HfI4 (hafnium tetraiodide) [P2/c] / HSEsol / calculated minimum direct band gap: 2.838 eV
Rb1 Te2 Tl1 [P63/mmc] / PET-OMat-S (machine-learned potential) (remark: without LO-TO splitting) / highest phonon wavenumber at q = 0 (without LO–TO splitting): 103 1/cm
Al3 Ga1 O8 Zn2 [Cm], -1% uniaxial strain along [001] / DFT (PBE) / atomic volume: 10.4 A^3/atom
C2 N2 Nb1 Ta3 [P3m1] / revPBE / D(E) averaged from about 0.2 eV below to about 0.2 eV above EF: 0.589 states/eV per atom
Se1 Te1 [P3221], -0.8% biaxial strain in the (0001) plane / DFT-LDA / atomic volume: 27.1 A^3/atom
Al2 Co1 Zr6 [P-62m], +4.5% uniaxial strain along [11-20], other dimensions held / EAM (force field) (remark: doubtful: it relaxed to a cell whose proportions differ from the given one's by over 8%) / strain energy per atom: 15.26 meV per atom / axial stress under uniaxial loading (tensile positive): 4.999 GPa
Cd1 O2 Sn1 [P4mm], at 1 GPa / rev-vdW-DF2 / atomic volume: 16.8 A^3/atom
spinel germanium nitride / r2SCAN meta-GGA / atomic volume: 9.9 A^3/atom